PBEsol on HSE06 geometries predicts that a defect pair of Ge at the In position and N at the O position in bixbyite indium sesquioxide [#206] (charge +3, spin 1/2, on the In site with 6 O at a mean 2.19 Å, about C1 symmetry, nucleus: In with 6 O at 2.11 to 2.30 Å, 3.21 Å from the atom with the most spin) (remark: the isotropic part lacks core polarization) has an isotropic ¹¹⁵In hyperfine coupling a of 103 MHz and an axial ¹¹⁵In hyperfine coupling b (A∥ = a + 2b) of 8.41 MHz.
r²SCAN on HSE06 geometries gives a defect pair of N at the O position and a Zn-on-Ga antisite defect in indium gallium zinc oxide [#10] (Ga and Zn ordered in rows, charge +3, spin 1/2, on the O site with 1 Ga and 3 In at a mean 2.15 Å, about C1 symmetry, nucleus: In with 6 O at 2.12 to 2.32 Å, 3.07 Å from the atom with the most spin) (remark: the isotropic part lacks core polarization) an isotropic ¹¹⁵In hyperfine coupling a of 55.9 MHz and an axial ¹¹⁵In hyperfine coupling b (A∥ = a + 2b) of 2.35 MHz.